model 2 of the polar SiO2/4H-SiC interfaces, C atom (bonded to 3 Si at 1.84 to 1.85 Å; 0.0 Å from the defect's centre; 1.0 Å into the 4H-SiC from the interface at the C face (000-1) of 4H-SiC) at a C dangling bond (backed by three Si) (charge 0; spin moment 1 μB; 1.0 Å into the 4H-SiC from the interface at the C face (000-1) of 4H-SiC) in a stack
functional: HSE
remark: one small model of the interface
IAO atomic charge of carbon in the electronic ground state: -0.84 e